Relaxed structures from a DFT study of these cases:
- H2 adsorbed on hydroxylated monoclinic ZrO2(-111), with 4.5 bridging OH per nm², carrying the product of O-H* + Ru(PhEt)(Et-chd) → O-Ru(PhEt)(Et-chd·H)*
- the reaction Ru(PhEt)(Et-chd·H)* + H2 → RuH(PhEt)(Et-chd·H)* + H* (with that H on an atom that held the fragment) on hydroxylated monoclinic ZrO2(-111), with 4.5 bridging OH per nm², carrying the product of O-H* + Ru(PhEt)(Et-chd) → O-Ru(PhEt)(Et-chd·H)*
- the reaction Ru(PhEt)(Et-chd·H)* + H2 → Ru(Et-chd·H)(H2)* + PhEt (with further changes of bonds, with the co-reactant's H-H bond parted) on hydroxylated monoclinic ZrO2(-111), with 4.5 bridging OH per nm², carrying the product of O-H* + Ru(PhEt)(Et-chd) → O-Ru(PhEt)(Et-chd·H)*
- the reaction Ru(PhEt)(Et-chd·H)* + H2 → RuH(PhEt)* + Et-chd·H2 on hydroxylated monoclinic ZrO2(-111), with 4.5 bridging OH per nm², carrying the product of O-H* + Ru(PhEt)(Et-chd) → O-Ru(PhEt)(Et-chd·H)*

They can include metastable forms and reference structures, such as a clean host or a free molecule. Learned potentials proposed many of the starting structures, and made any amorphous part.

A slab (C16H34O78RuZr36), relaxed in r2SCAN+rVV10 with the first 45 atoms held:
165
Lattice="11.9703 0 0 -4.9808 11.1149 0 0 0 30" pbc="T T F"
H 0.136 2.003 6.001
H 6.455 5.707 6.001
H 0.808 9.414 6
H 7.439 2.71 6.131
H 1.79 6.416 6.131
H -3.862 10.115 6.135
O -0.314 2.757 6.399
O 6.005 6.461 6.4
O 0.357 10.167 6.4
O 7.946 3.331 6.665
O 2.297 7.037 6.664
O -3.355 10.739 6.665
O 10.665 0.424 7.316
O 5.014 4.129 7.315
O -0.636 7.834 7.316
O 4.15 0.677 7.63
O 8.146 0.699 7.563
Zr 9.684 2.355 7.648
O -1.501 4.382 7.631
O 2.496 4.404 7.561
Zr 4.033 6.059 7.648
O -3.154 8.109 7.562
O 4.819 8.087 7.63
Zr -1.617 9.764 7.648
Zr 3.741 2.632 8.046
Zr -1.91 6.337 8.046
Zr 4.411 10.042 8.046
Zr 6.226 0.108 8.101
Zr 0.575 3.813 8.1
Zr 6.894 7.518 8.101
O 1.75 2.014 8.175
O 8.07 5.719 8.178
O 2.42 9.424 8.178
Zr 0.501 0.4 8.405
Zr 6.821 4.106 8.405
Zr 1.17 7.811 8.405
O 5.89 2.14 8.743
O 0.24 5.845 8.743
O 6.559 9.55 8.743
O -0.659 2.231 9.026
O 5.661 5.936 9.027
O 0.01 9.641 9.027
O 8.57 3.07 9.241
O 2.919 6.775 9.241
O -2.731 10.48 9.241
O 3.792 2.996 10
O -1.85 6.733 9.99
O 4.458 10.428 9.978
O 6.681 0.202 10.306
O 1.041 3.889 10.332
O 7.344 7.58 10.301
O 0.245 0.329 10.54
O 6.565 4.021 10.548
O 0.915 7.719 10.54
Zr 5.554 2.025 10.849
Zr 6.235 9.438 10.843
Zr -0.095 5.738 10.851
O 4.244 0.459 11.046
O -1.399 4.177 11.02
O 4.92 7.871 11.045
Zr 0.403 9.74 11.124
Zr -0.277 2.334 11.172
Zr 6.043 6.037 11.167
Zr 8.621 3.568 11.255
Zr 2.976 7.247 11.253
Zr -2.696 10.937 11.295
O 9.735 1.75 11.402
O 4.08 5.415 11.402
O -1.529 9.138 11.451
Zr 8.432 0.175 11.574
Zr 2.775 3.847 11.608
Zr -2.885 7.592 11.592
O 1.784 1.842 11.929
O 8.113 5.599 11.89
O 2.467 9.278 11.862
O -4.001 9.392 12.022
O 7.301 2.004 12.116
O 1.65 5.69 12.124
O 5.224 10.378 12.408
O 4.554 2.881 12.471
O -1.1 6.61 12.451
O 0.516 10.295 13.134
O -0.23 2.805 13.2
O 6.07 6.424 13.193
O 8.982 3.678 13.394
O 3.347 7.354 13.392
O -2.371 11.015 13.512
O 8.104 0.048 13.683
O 2.441 3.731 13.721
O -3.167 7.489 13.715
Zr 7.837 5.499 14.023
Zr 2.236 9.177 14.004
Zr 1.515 1.744 14.064
O 0.933 7.619 14.227
Zr 7.801 2.103 14.321
Zr 2.105 5.784 14.323
Zr 4.599 3.247 14.415
O 6.6 3.889 14.364
Zr -1.052 7.029 14.38
Zr 5.241 10.657 14.365
O 0.262 0.161 14.476
O 6.33 8.814 14.496
Zr -3.621 9.419 14.582
Zr -0.557 10.96 14.648
O 9.837 1.539 14.776
Zr -1.346 3.565 14.779
O 4.178 5.193 14.828
Zr 4.958 7.244 14.766
O 5.874 1.485 14.855
O 0.181 5.255 14.867
O -1.404 9.044 14.95
O -2.312 5.489 15.104
O 3.333 1.69 15.155
O 3.947 9.185 15.151
O 0.409 2.68 15.755
O 6.778 6.403 15.759
O 1.104 9.983 15.75
O 8.703 3.156 16.047
O 2.964 6.836 16.024
H 7.271 7.147 16.147
H 0.92 3.343 16.229
H 1.644 10.645 16.196
H 8.24 3.919 16.412
H 2.516 7.598 16.41
O -3.721 9.247 16.473
H 0.191 0.625 16.741
H 5.982 9.748 16.712
H -2.38 6.581 16.996
H -0.716 8.468 17.093
C -0.123 0.338 17.736
C 5.939 10.23 17.692
H 5.73 7.382 17.803
C -2.257 7.148 17.915
H 4.898 10.525 17.885
H 7.588 5.469 17.982
C -1.297 8.208 17.97
H 11.318 1.211 18.144
H 3.642 8.726 18.157
H 1.937 0.697 18.487
H 9.739 4.235 18.474
Ru -3.413 9.059 18.499
C 1.068 0.056 18.61
C 5.587 7.934 18.74
C 6.39 9.215 18.727
C 8.075 5.55 18.958
C 8.899 6.801 18.997
H 3.565 7.196 19.025
C 4.088 8.152 18.972
C -1.155 8.945 19.137
H 8.357 3.406 19.182
C 8.951 4.321 19.224
H -0.42 9.737 19.21
H 5.968 7.281 19.531
H 7.281 5.605 19.705
H 3.909 8.694 19.904
C -4.139 10.572 19.864
C -3.031 7.659 20.135
C 6.485 9.938 20.072
H 9.423 4.383 20.206
C -2.064 8.701 20.199
H 5.669 10.657 20.268
H -3.486 10.786 20.703
H 6.509 9.229 20.905
H 8.294 7.465 20.983
H -2.01 9.31 21.092

A slab (C16H36O78RuZr36), relaxed in r2SCAN+rVV10 with the first 45 atoms held:
167
Lattice="11.9703 0 0 -4.9808 11.1149 0 0 0 30" pbc="T T F"
H 0.136 2.003 6.001
H 6.455 5.707 6.001
H 0.808 9.414 6
H 7.439 2.71 6.131
H 1.79 6.416 6.131
H -3.862 10.115 6.135
O -0.314 2.757 6.399
O 6.005 6.461 6.4
O 0.357 10.167 6.4
O 7.946 3.331 6.665
O 2.297 7.037 6.664
O -3.355 10.739 6.665
O 10.665 0.424 7.316
O 5.014 4.129 7.315
O -0.636 7.834 7.316
O 4.15 0.677 7.63
O 8.146 0.699 7.563
Zr 9.684 2.355 7.648
O -1.501 4.382 7.631
O 2.496 4.404 7.561
Zr 4.033 6.059 7.648
O -3.154 8.109 7.562
O 4.819 8.087 7.63
Zr -1.617 9.764 7.648
Zr 3.741 2.632 8.046
Zr -1.91 6.337 8.046
Zr 4.411 10.042 8.046
Zr 6.226 0.108 8.101
Zr 0.575 3.813 8.1
Zr 6.894 7.518 8.101
O 1.75 2.014 8.175
O 8.07 5.719 8.178
O 2.42 9.424 8.178
Zr 0.501 0.4 8.405
Zr 6.821 4.106 8.405
Zr 1.17 7.811 8.405
O 5.89 2.14 8.743
O 0.24 5.845 8.743
O 6.559 9.55 8.743
O -0.659 2.231 9.026
O 5.661 5.936 9.027
O 0.01 9.641 9.027
O 8.57 3.07 9.241
O 2.919 6.775 9.241
O -2.731 10.48 9.241
O 3.79 2.994 9.999
O -1.851 6.731 9.991
O 4.459 10.428 9.977
O 6.679 0.202 10.306
O 1.039 3.888 10.332
O 7.345 7.578 10.301
O 0.246 0.328 10.54
O 6.566 4.022 10.547
O 0.913 7.719 10.54
Zr 5.552 2.026 10.847
Zr 6.237 9.436 10.84
Zr -0.096 5.739 10.852
O -1.399 4.176 11.022
O 4.921 7.871 11.046
O 4.243 0.459 11.052
Zr 0.402 9.74 11.128
Zr -0.278 2.333 11.173
Zr 6.042 6.037 11.168
Zr 8.62 3.569 11.257
Zr 2.975 7.247 11.251
Zr -2.695 10.934 11.298
O 9.734 1.751 11.403
O 4.079 5.415 11.4
O -1.53 9.136 11.45
Zr 8.431 0.176 11.569
Zr 2.773 3.849 11.607
Zr -2.885 7.59 11.593
O 1.782 1.838 11.933
O 8.112 5.598 11.894
O 2.468 9.278 11.856
O -4 9.39 12.022
O 7.3 2.005 12.114
O 1.649 5.691 12.122
O 5.227 10.38 12.401
O 4.555 2.89 12.465
O -1.101 6.608 12.454
O 0.51 10.282 13.142
O -0.232 2.802 13.206
O 6.069 6.421 13.195
O 8.981 3.675 13.397
O 3.348 7.353 13.389
O -2.368 11.008 13.525
O 8.102 0.046 13.674
O 2.436 3.738 13.715
O -3.165 7.486 13.716
Zr 7.836 5.498 14.029
Zr 2.239 9.174 13.997
Zr 1.509 1.742 14.068
O 0.932 7.611 14.222
Zr 7.797 2.096 14.317
Zr 2.103 5.784 14.325
Zr 4.597 3.256 14.406
O 6.6 3.887 14.365
Zr -1.051 7.024 14.385
Zr 5.247 10.654 14.353
O 0.27 0.149 14.49
O 6.334 8.814 14.489
Zr -3.617 9.402 14.596
Zr -0.557 10.959 14.663
O 9.836 1.532 14.771
Zr -1.35 3.556 14.784
O 4.173 5.197 14.833
Zr 4.959 7.246 14.766
O 5.867 1.482 14.856
O 0.181 5.246 14.877
O -1.401 9.036 14.965
O 3.327 1.717 15.135
O -2.314 5.483 15.112
O 3.955 9.189 15.142
O 1.132 9.964 15.738
O 0.394 2.648 15.777
O 6.773 6.413 15.763
O 8.692 3.138 16.045
O 2.963 6.85 16.023
H 7.274 7.157 16.146
H 0.904 3.321 16.24
H 1.666 10.614 16.206
H 8.224 3.898 16.407
H 2.509 7.616 16.395
O -3.725 9.154 16.483
H -0.068 0.405 16.713
H 5.911 9.409 16.845
H 3.914 0.518 17.008
H -2.039 6.717 16.956
H -0.475 8.683 17.186
H -1.064 10.902 17.187
C 11.676 0.119 17.735
H 7.992 5.434 17.81
C 5.892 9.923 17.807
C -1.972 7.26 17.895
C -1.094 8.377 18.022
H 5.982 7.079 18.074
H 4.842 10.129 18.055
H 11.097 0.953 18.156
H 1.776 0.691 18.309
H -1.725 4.38 18.262
H 3.783 8.193 18.449
Ru -3.319 9.024 18.499
C -4.004 11.104 18.531
C 8.458 5.492 18.798
H 8.942 3.372 18.879
C -2.804 6.806 18.925
C 6.503 9.018 18.858
C 9.44 4.334 18.999
C 5.831 7.668 18.986
C -1.086 9.089 19.216
C 4.33 7.753 19.284
H -0.434 9.942 19.35
H 7.652 5.428 19.531
H 3.915 6.758 19.453
H 6.31 7.108 19.796
C -4.085 10.561 19.825
H 9.893 4.375 19.993
C -2.862 7.609 20.105
H 4.136 8.359 20.173
C -1.991 8.716 20.246
C 6.621 9.818 20.159
H 5.757 10.47 20.378
H -3.392 10.877 20.598
H 8.455 7.325 20.921
H 6.768 9.161 21.021
H -2.022 9.294 21.16

A slab (C16H36O78RuZr36), relaxed in r2SCAN+rVV10 with the first 45 atoms held:
167
Lattice="11.9703 0 0 -4.9808 11.1149 0 0 0 30" pbc="T T F"
H 0.136 2.003 6.001
H 6.455 5.707 6.001
H 0.808 9.414 6
H 7.439 2.71 6.131
H 1.79 6.416 6.131
H -3.862 10.115 6.135
O -0.314 2.757 6.399
O 6.005 6.461 6.4
O 0.357 10.167 6.4
O 7.946 3.331 6.665
O 2.297 7.037 6.664
O -3.355 10.739 6.665
O 10.665 0.424 7.316
O 5.014 4.129 7.315
O -0.636 7.834 7.316
O 4.15 0.677 7.63
O 8.146 0.699 7.563
Zr 9.684 2.355 7.648
O -1.501 4.382 7.631
O 2.496 4.404 7.561
Zr 4.033 6.059 7.648
O -3.154 8.109 7.562
O 4.819 8.087 7.63
Zr -1.617 9.764 7.648
Zr 3.741 2.632 8.046
Zr -1.91 6.337 8.046
Zr 4.411 10.042 8.046
Zr 6.226 0.108 8.101
Zr 0.575 3.813 8.1
Zr 6.894 7.518 8.101
O 1.75 2.014 8.175
O 8.07 5.719 8.178
O 2.42 9.424 8.178
Zr 0.501 0.4 8.405
Zr 6.821 4.106 8.405
Zr 1.17 7.811 8.405
O 5.89 2.14 8.743
O 0.24 5.845 8.743
O 6.559 9.55 8.743
O -0.659 2.231 9.026
O 5.661 5.936 9.027
O 0.01 9.641 9.027
O 8.57 3.07 9.241
O 2.919 6.775 9.241
O -2.731 10.48 9.241
O 3.791 2.999 10.002
O -1.849 6.732 9.993
O 4.46 10.432 9.974
O 6.679 0.203 10.304
O 1.042 3.891 10.336
O 7.346 7.58 10.301
O 0.246 0.329 10.541
O 6.565 4.023 10.548
O 0.914 7.716 10.54
Zr 6.238 9.436 10.84
Zr 5.549 2.027 10.851
Zr -0.096 5.739 10.855
O 4.241 0.459 11.043
O -1.398 4.177 11.019
O 4.919 7.869 11.037
Zr 0.402 9.738 11.117
Zr -0.275 2.335 11.176
Zr 6.044 6.038 11.169
Zr 8.621 3.571 11.254
Zr 2.978 7.245 11.251
Zr -2.698 10.937 11.296
O 9.737 1.75 11.407
O 4.082 5.414 11.409
O -1.53 9.138 11.45
Zr 8.431 0.175 11.564
Zr 2.776 3.844 11.616
Zr -2.884 7.592 11.599
O 1.783 1.841 11.934
O 8.115 5.601 11.89
O 2.466 9.276 11.854
O -4 9.391 12.022
O 7.302 2.007 12.108
O 1.652 5.69 12.131
O 5.216 10.363 12.397
O 4.546 2.871 12.478
O -1.098 6.611 12.462
O 0.519 10.295 13.123
O -0.225 2.814 13.205
O 6.08 6.445 13.192
O 8.987 3.686 13.392
O 3.346 7.363 13.392
O -2.37 11.012 13.512
O 8.098 0.052 13.67
O 2.44 3.73 13.734
O -3.167 7.492 13.728
Zr 7.841 5.498 14.025
Zr 2.235 9.18 13.994
Zr 1.511 1.744 14.073
Zr 7.795 2.107 14.307
O 6.594 3.887 14.32
Zr 2.11 5.788 14.324
O 0.937 7.616 14.254
Zr 5.232 10.669 14.35
O 0.261 0.164 14.431
Zr 4.596 3.255 14.427
Zr -1.053 7.021 14.396
O 6.342 8.825 14.522
Zr -3.617 9.428 14.597
Zr -0.554 10.969 14.627
O 9.828 1.547 14.755
Zr -1.35 3.564 14.78
O 4.177 5.209 14.805
Zr 4.963 7.258 14.764
O 5.873 1.484 14.852
O 0.188 5.234 14.863
O -1.401 9.044 14.948
O -2.311 5.489 15.115
O 3.946 9.2 15.136
O 3.333 1.685 15.16
O 1.106 9.995 15.735
O 0.379 2.631 15.795
O 6.752 6.352 15.759
O 8.687 3.157 16.043
O 2.995 6.848 16.037
H 0.898 3.324 16.22
H 7.277 7.036 16.202
H 1.644 10.657 16.183
H 8.234 3.92 16.421
H 2.563 7.627 16.406
H 6.309 10.738 16.383
O -3.701 9.35 16.507
H 5.071 3.975 16.88
H 5.992 8.554 16.871
H 5.163 3.237 16.985
H -0.824 9.13 16.995
H -2.175 6.845 17.264
H 0.344 7.015 17.4
C 5.905 10.635 17.393
H 9.946 0.082 17.458
H -0.214 5.372 17.69
C 5.745 9.151 17.75
H 4.122 0.388 17.767
H 0.327 1.133 17.923
H 4.706 8.929 18.028
C -1.199 9.364 17.984
C -0.231 6.388 18.088
C -1.666 6.892 18.235
C -0.037 0.166 18.253
H 7.286 6.799 18.345
H 4.813 6.632 18.394
C -1.25 10.705 18.388
Ru -3.409 9.8 18.498
C -1.735 8.297 18.755
H -2.23 6.232 18.9
C 6.677 8.788 18.888
H 0.291 6.395 19.048
C 6.751 7.298 19.16
C 5.383 6.627 19.326
H 5.504 5.586 19.632
C 7.058 10.92 19.605
C -1.942 11.001 19.586
H 2.892 0.916 19.889
C -2.281 8.613 20.026
H 4.783 7.132 20.088
H 7.337 7.125 20.068
C 6.325 9.689 20.071
H 5.243 9.837 20.234
H 0.49 0.507 20.319
C -2.357 9.948 20.455
H -2.654 7.82 20.663
H 6.754 9.313 21.004
H -2.827 10.183 21.402

A slab (C8H26O78RuZr36), relaxed in r2SCAN+rVV10 with the first 45 atoms held:
149
Lattice="11.9703 0 0 -4.9808 11.1149 0 0 0 30" pbc="T T F"
H 0.136 2.003 6.001
H 6.455 5.707 6.001
H 0.808 9.414 6
H 7.439 2.71 6.131
H 1.79 6.416 6.131
H -3.862 10.115 6.135
O -0.314 2.757 6.399
O 6.005 6.461 6.4
O 0.357 10.167 6.4
O 7.946 3.331 6.665
O 2.297 7.037 6.664
O -3.355 10.739 6.665
O 10.665 0.424 7.316
O 5.014 4.129 7.315
O -0.636 7.834 7.316
O 4.15 0.677 7.63
O 8.146 0.699 7.563
Zr 9.684 2.355 7.648
O -1.501 4.382 7.631
O 2.496 4.404 7.561
Zr 4.033 6.059 7.648
O -3.154 8.109 7.562
O 4.819 8.087 7.63
Zr -1.617 9.764 7.648
Zr 3.741 2.632 8.046
Zr -1.91 6.337 8.046
Zr 4.411 10.042 8.046
Zr 6.226 0.108 8.101
Zr 0.575 3.813 8.1
Zr 6.894 7.518 8.101
O 1.75 2.014 8.175
O 8.07 5.719 8.178
O 2.42 9.424 8.178
Zr 0.501 0.4 8.405
Zr 6.821 4.106 8.405
Zr 1.17 7.811 8.405
O 5.89 2.14 8.743
O 0.24 5.845 8.743
O 6.559 9.55 8.743
O -0.659 2.231 9.026
O 5.661 5.936 9.027
O 0.01 9.641 9.027
O 8.57 3.07 9.241
O 2.919 6.775 9.241
O -2.731 10.48 9.241
O 3.788 2.996 9.998
O -1.847 6.725 9.99
O 4.459 10.425 9.978
O 6.676 0.2 10.306
O 1.039 3.89 10.335
O 7.35 7.59 10.305
O 0.248 0.324 10.542
O 6.562 4.019 10.546
O 0.913 7.721 10.542
Zr 5.553 2.029 10.847
Zr 6.235 9.437 10.84
Zr -0.092 5.738 10.857
O 4.241 0.461 11.046
O -1.398 4.174 11.026
O 4.92 7.874 11.037
Zr 0.398 9.741 11.135
Zr -0.279 2.335 11.177
Zr 6.042 6.036 11.166
Zr 8.619 3.566 11.259
Zr 2.974 7.252 11.255
Zr -2.692 10.945 11.289
O 9.734 1.746 11.402
O 4.079 5.42 11.403
O -1.54 9.139 11.443
Zr 8.425 0.175 11.569
Zr 2.773 3.851 11.609
Zr -2.877 7.578 11.584
O 1.779 1.843 11.934
O 8.11 5.59 11.886
O 2.458 9.283 11.867
O 7.298 2.003 12.113
O 1.653 5.696 12.125
O -4.004 9.395 12.064
O 5.223 10.376 12.396
O 4.552 2.891 12.46
O -1.095 6.607 12.457
O -0.235 2.793 13.211
O 6.071 6.437 13.183
O 0.497 10.289 13.152
O 8.983 3.668 13.396
O 3.349 7.371 13.393
O -2.372 11.02 13.5
O 8.102 0.048 13.674
O 2.43 3.737 13.717
O -3.176 7.473 13.685
Zr 7.832 5.495 14.032
Zr 2.23 9.181 14.014
Zr 1.506 1.747 14.077
O 0.935 7.611 14.237
Zr 7.794 2.098 14.326
O 6.599 3.884 14.346
Zr 2.107 5.79 14.326
Zr 5.242 10.659 14.345
Zr 4.6 3.256 14.401
Zr -1.057 7.015 14.401
O 0.264 0.145 14.497
O 6.344 8.835 14.498
Zr -3.592 9.412 14.461
Zr -0.57 10.957 14.684
O 9.832 1.53 14.79
Zr -1.357 3.564 14.789
O 4.174 5.203 14.814
Zr 4.969 7.248 14.765
O 5.872 1.482 14.857
O 0.19 5.232 14.878
O -1.422 9.015 14.889
O 3.343 1.72 15.117
O -2.316 5.485 15.101
O 3.96 9.204 15.166
O 6.757 6.402 15.738
O 1.1 9.98 15.747
O 0.387 2.647 15.79
O 2.982 6.852 16.028
O 8.701 3.158 16.05
H 7.293 7.144 16.093
H 0.889 3.369 16.185
H 1.627 10.625 16.23
H -2.647 10.845 16.201
H 8.255 3.923 16.433
H 2.528 7.614 16.406
O -3.763 8.776 16.387
H 10.82 0.688 17.16
H 5.774 9.434 17.268
H 2.754 0.29 17.617
Ru -3.228 10.195 17.558
C 11.133 0.298 18.133
H 0.88 1.671 18.105
H 7.266 7.282 18.076
H -1.836 9.941 18.209
H 4.795 7.369 18.332
C 5.89 9.901 18.254
C 0.606 0.66 18.378
H 4.936 9.726 18.764
H 10.528 0.839 18.872
C 6.851 7.651 19.022
C 6.965 9.144 18.991
H 5.463 6.011 19.215
C 5.434 7.101 19.175
C 1.321 0.022 19.431
C -4.016 9.777 19.715
H 7.499 7.26 19.811
H 2.103 0.51 19.994
H 4.958 7.461 20.09
H -3.388 9.195 20.38

A slab (C16H36O78RuZr36), relaxed in r2SCAN+rVV10 with the first 45 atoms held:
167
Lattice="11.9703 0 0 -4.9808 11.1149 0 0 0 30" pbc="T T F"
H 0.136 2.003 6.001
H 6.455 5.707 6.001
H 0.808 9.414 6
H 7.439 2.71 6.131
H 1.79 6.416 6.131
H -3.862 10.115 6.135
O -0.314 2.757 6.399
O 6.005 6.461 6.4
O 0.357 10.167 6.4
O 7.946 3.331 6.665
O 2.297 7.037 6.664
O -3.355 10.739 6.665
O 10.665 0.424 7.316
O 5.014 4.129 7.315
O -0.636 7.834 7.316
O 4.15 0.677 7.63
O 8.146 0.699 7.563
Zr 9.684 2.355 7.648
O -1.501 4.382 7.631
O 2.496 4.404 7.561
Zr 4.033 6.059 7.648
O -3.154 8.109 7.562
O 4.819 8.087 7.63
Zr -1.617 9.764 7.648
Zr 3.741 2.632 8.046
Zr -1.91 6.337 8.046
Zr 4.411 10.042 8.046
Zr 6.226 0.108 8.101
Zr 0.575 3.813 8.1
Zr 6.894 7.518 8.101
O 1.75 2.014 8.175
O 8.07 5.719 8.178
O 2.42 9.424 8.178
Zr 0.501 0.4 8.405
Zr 6.821 4.106 8.405
Zr 1.17 7.811 8.405
O 5.89 2.14 8.743
O 0.24 5.845 8.743
O 6.559 9.55 8.743
O -0.659 2.231 9.026
O 5.661 5.936 9.027
O 0.01 9.641 9.027
O 8.57 3.07 9.241
O 2.919 6.775 9.241
O -2.731 10.48 9.241
O 3.79 3 10.002
O -1.85 6.733 9.995
O 4.461 10.432 9.974
O 6.678 0.202 10.302
O 1.041 3.892 10.336
O 7.348 7.58 10.302
O 0.246 0.329 10.541
O 6.565 4.024 10.549
O 0.914 7.716 10.54
Zr 6.239 9.435 10.84
Zr 5.548 2.027 10.851
Zr -0.097 5.741 10.858
O 4.24 0.46 11.042
O -1.399 4.178 11.02
O 4.919 7.87 11.036
Zr 0.403 9.738 11.116
Zr -0.275 2.336 11.174
Zr 6.045 6.04 11.168
Zr 8.62 3.57 11.254
Zr 2.978 7.244 11.251
Zr -2.698 10.937 11.296
O 9.738 1.749 11.405
O 4.082 5.414 11.409
O -1.529 9.139 11.45
Zr 8.431 0.175 11.562
Zr 2.775 3.846 11.616
Zr -2.881 7.593 11.604
O 1.782 1.843 11.935
O 8.116 5.601 11.891
O 2.469 9.276 11.851
O -3.999 9.39 12.023
O 7.3 2.004 12.105
O 1.651 5.69 12.134
O 5.219 10.363 12.398
O 4.544 2.871 12.479
O -1.094 6.614 12.469
O 0.523 10.299 13.118
O -0.223 2.819 13.204
O 6.079 6.449 13.19
O 8.98 3.673 13.386
O 3.347 7.363 13.392
O -2.37 11.015 13.51
O 8.101 0.052 13.668
O 2.439 3.733 13.736
O -3.164 7.496 13.735
Zr 7.839 5.493 14.02
Zr 2.239 9.18 13.989
Zr 1.513 1.746 14.075
O 0.936 7.62 14.249
Zr 7.794 2.104 14.305
O 6.592 3.888 14.322
Zr 2.108 5.79 14.33
Zr 5.238 10.667 14.349
O 0.268 0.162 14.444
Zr 4.595 3.257 14.428
Zr -1.052 7.026 14.409
O 6.349 8.826 14.528
Zr -3.611 9.426 14.604
Zr -0.553 10.973 14.621
O 5.871 1.487 14.849
O 9.83 1.545 14.755
Zr -1.351 3.558 14.775
O 4.176 5.212 14.811
Zr 4.965 7.258 14.763
O 0.193 5.244 14.896
O -1.395 9.056 14.948
O -2.311 5.47 15.083
O 3.952 9.2 15.133
O 3.332 1.687 15.159
O 1.122 10.006 15.725
O 0.377 2.63 15.792
O 6.757 6.357 15.76
O 8.681 3.151 16.042
O 2.987 6.854 16.038
H 0.884 3.326 16.224
H 7.276 7.057 16.187
H 1.66 10.674 16.163
H 8.22 3.911 16.418
H 2.548 7.63 16.405
H 6.314 10.817 16.405
O -3.683 9.304 16.519
H 5.073 3.974 16.885
H -2.209 7.089 16.906
H 6.004 8.606 16.861
H 5.16 3.234 16.987
H -0.596 9.377 17.037
H -0.485 6.96 17.283
C 5.956 10.68 17.427
H 10.019 0.155 17.551
C -1.489 6.987 17.731
C 5.755 9.191 17.746
H -1.636 4.841 17.761
H 0.463 1.103 17.959
H 4.708 8.988 18.003
C -1.078 9.451 18.002
H 4.189 0.467 18.202
C 0.065 0.144 18.276
H 4.727 6.692 18.385
H 7.2 6.779 18.353
C -1.753 5.677 18.452
Ru -3.391 9.725 18.514
C -1.601 8.238 18.554
C -1.202 10.678 18.635
H 9.198 5.63 18.84
C 6.658 8.788 18.894
C 6.679 7.297 19.166
H -1.061 5.531 19.285
C 5.286 6.678 19.323
H 5.365 5.636 19.643
C -4.834 10.882 19.63
C -2.191 8.278 19.827
C -1.987 10.723 19.819
H 7.252 7.109 20.079
H 4.697 7.214 20.073
C 6.324 9.696 20.075
H 5.248 9.901 20.21
H 2.806 0.559 20.301
H -2.53 7.366 20.3
H 0.584 0.444 20.359
C -2.395 9.516 20.467
H 6.707 9.292 21.016
H -2.894 9.557 21.427
